First-principles data

At the a learned potential, quasi-harmonic to first order, on a structure that the potential relaxed and DFT didn't level, LuIr<sub>4</sub>B<sub>4</sub> [P4<sub>2</sub>/n] shows a coefficient of linear thermal expansion parallel to c at room temperature (machine learning force field) of 9.0 ppm/°C.